{"formula": "reaction chd* → cyclo[CH2CHCHCHCHCH]* + H* on Ir(111) precovered with 1.9 hfac per nm²", "case": "1.61 nm² cell, chd: 1,3-cyclohexadiene, hfac: hexafluoroacetylacetonate", "xc": "rev-vdW-DF2", "remark": "this method missed its lab check on clean surfaces' barriers", "activation barrier from the adsorbed reactant [eV]": 0.45}
{"formula": "alpha-Al2O3", "case": "complex of a Hf-on-Al substitution and the O self-interstitial, charge state -1", "xc": "r²SCAN", "Bader charge of O (one atom 3.9 Å from the defect's centre) [e]": -1.66, "Bader charge of Al (one atom 4.4 Å from the defect's centre) [e]": 2.50, "Bader charge of O (one atom 4.5 Å from the defect's centre) [e]": -1.67, "Bader charge of O (one atom 4.6 Å from the defect's centre) [e]": -1.66}
{"formula": "Si(100)-(2×1):H,OH with one of each on every dimer and all OH along the same edge of the row", "case": "intact adsorbed TiI4, adsorption density 0.85 nm⁻²", "xc": "r2SCAN on r2SCAN+rVV10 geometries", "remark": "the surface is metastable, as it has a lower form", "shift of the vacuum level by the adsorbate (relative to the adsorbate-free surface) [eV]": 0.70}
{"formula": "Ga DB (As_2O back-bonded) near Al2O3/In0.5Ga0.5As(001) with cation termination", "case": "0.5 Å into the In0.5Ga0.5As from interface 1, the upper cation-terminated (001) face of In0.5Ga0.5As against Al2O3, total charge -1, reaction: Ga-H → H in one of that atom's back bonds", "xc": "r2SCAN + transition-state theory with a kT/h prefactor", "remark": "one path at one site in one model; the bonds that change differ from those named; a carrier stays in the bands, so the reacting atoms have another charge; not checked against measurements", "log10 of the zero-point-corrected forward rate per second (at 125 °C)": -3.3, "log10 of the zero-point-corrected forward rate per second (at 400 °C)": 3.6}
{"formula": "(111)-oriented germanium in which every top surface atom carries one H atom", "case": "etch step (*Ge)SiH2(OH) + HF(g) + H2O(g) → *GeH + H2O(g) + SiH2F(OH)(g) (HF breaking the last Si-Ge back bond, with H2O as the proton's relay), A_cell = 1.25 nm²", "xc": "r2SCAN+rVV10", "remark": "this method missed its lab check on barriers", "activation barrier (from the adsorbed state) [eV]": 0.95, "transition-state energy (relative to the separated reactants) [eV]": -0.01, "reverse barrier (from the adsorbed products) [eV]": 1.53}
{"formula": "amorphous In-Ga-O with In:Ga = 1:1", "case": "O atom (bonded to 3 In at 2.05 to 2.22 Å), quenched sample no. 6, free of defects", "xc": "r2SCAN with semicore states", "remark": "such values missed their lab check; a learned potential made the glass", "quadrupole coupling C_Q of ¹⁷O [MHz]": -3.89}
{"formula": "product-complex minimum on the gas-phase potential energy surface for the protolysis Hf(CH3O)3F + HF → Hf(CH3O)2F2 + CH3OH", "case": "spin-zero state", "xc": "ωB97X-D3(BJ)", "Hf-O distance (bond that the reaction breaks) [Å]": 2.34, "Hf-O Mayer bond order (bond that the reaction breaks)": 0.29, "H-F distance (bond that the reaction breaks) [Å]": 2.46, "H-F Mayer bond order (bond that the reaction breaks)": 0.00, "Hf-F distance (bond that the reaction forms) [Å]": 1.96, "Hf-F Mayer bond order (bond that the reaction forms)": 0.86}
{"formula": "cubic Y2O3", "sg": "Ia-3", "case": "Bi on Y's site, on the Y site with 6 O neighbours at a mean 2.28 Å, net spin 0 μB at charge +2 and 1 μB at charge +1", "xc": "r²SCAN", "remark": "one charge is never the lowest (negative U); such energies were too low in their lab check", "vertical emission energy if radiative (electron capture at charge +2) [eV]": 2.25, "vertical photoionization energy (electron release from charge +1) [eV]": 4.62}
{"formula": "Cu(111) clean surface", "case": "reaction N2H4 → NHNH2* + H* (dissociative adsorption), in-plane supercell area 0.88 nm²", "xc": "rev-vdW-DF2//r2SCAN+rVV10", "remark": "not checked against measurements", "adsorption energy before reaction (negative if bound) [eV]": -0.75, "reaction energy (from the separated reactants to the product) [eV]": -0.62}
{"formula": "initially clean Mo(100) after adsorption of 15.2 H atoms per nm²", "case": "0.79 nm² slab cell", "xc": "r2SCAN+rVV10", "remark": "from a provisional projection; r2SCAN+rVV10's magnetism here may be an artefact", "mean ICOHP of the intact back bonds to Mo before the modification (surface Mo bonded to 3 H of the added atoms) [eV]": -2.18, "mean ICOHP of the intact back bonds to Mo after the modification (surface Mo bonded to 3 H of the added atoms) [eV]": -1.76}
{"formula": "wurtzite AlN", "sg": "P63mc", "case": "complex of a Si-on-Al substitution and a Ti-on-Al substitution, charge +1, spin 1/2, about C1 symmetry, nucleus: N with 3 Al at 1.87 to 1.88 Å and 1 Ti at 2.06 Å, 2.06 Å from the atom with the most spin", "xc": "r2SCAN on HSE06 geometries", "quadrupole coupling eQVzz/h of ¹⁴N [MHz]": 0.40, "net spin on the atom (in its Voronoi cell) [electrons]": 0.029}
{"formula": "gaseous NiCl2(OMe2)", "case": "name: dichloro(dimethyl ether)nickel", "xc": "G0W0@ωB97X-D3(BJ)//ωB97X-D3(BJ)", "remark": "not checked against measurements", "binding energy of occupied level 25 (counted from the highest, with levels of like energy grouped) [eV]": 15.4, "binding energy of occupied level 26 (counted from the highest, with levels of like energy grouped) [eV]": 15.5, "binding energy of occupied level 27 (counted from the highest, with levels of like energy grouped) [eV]": 17.7, "binding energy of occupied level 28 (counted from the highest, with levels of like energy grouped) [eV]": 17.8, "binding energy of occupied level 29 (counted from the highest, with levels of like energy grouped) [eV]": 18.1, "binding energy of occupied level 30 (counted from the highest, with levels of like energy grouped) [eV]": 22.7}
{"formula": "β-Si3N4(0001) surface with 6.0 Si-H and 6.0 NH groups per nm²", "case": "etch step (*N)2(*NH)SiH + HCl(g) → (*N)(*NH)SiHCl + *NH (HCl breaking the Si-N back bond (to *N)), A_cell = 1.50 nm²", "xc": "HSE06-D3(BJ)//r2SCAN+rVV10 with a ωB97M-V cluster correction", "remark": "r2SCAN+rVV10 missed its lab check on barriers", "activation barrier (from the adsorbed state) [eV]": 1.20, "transition-state energy (relative to the separated reactants) [eV]": 0.91, "reverse barrier [eV]": 0.03}
{"formula": "amorphous Ga2O3", "case": "Ga atom (bonded to 5 O; 3.24 Å from the defect) at an O vacancy (charge +2; the missing O was bonded to 3 Ga; nearest metals Ga at 1.8 Å, Ga at 2.5 Å, Ga at 2.5 Å, Ga at 2.5 Å and Ga at 3.1 Å)", "xc": "LAK on r2SCAN geometries", "remark": "such values missed their lab check; a learned potential made the glass; includes a lasting rearrangement of the glass; the sign means little, as η is near 1", "quadrupole coupling C_Q of ⁷¹Ga [MHz]": 15.9}
{"formula": "Pt2Si", "sg": "I4/mmm", "case": "rearranged defect that started as N on the Pt site", "xc": "RPBE + defect scattering theory", "remark": "not checked against measurements; a host atom left its site as it relaxed", "residual resistivity in the dilute limit (averaged over directions) [μΩ cm per at.%]": 20.0}
{"formula": "the reaction Si2H6* → 2 SiH3* on Si-terminated TaSi2(10-12) precovered with 11.8 Si per nm²", "case": "1.53 nm² cell", "xc": "harmonic transition-state theory on RPBE//rev-vdW-DF2", "log10 of the backward rate constant in s⁻¹ (300 °C, per site at unit coverages)": -12.0, "log10 of the reaction probability per collision from the gas (300 °C)": -17.1}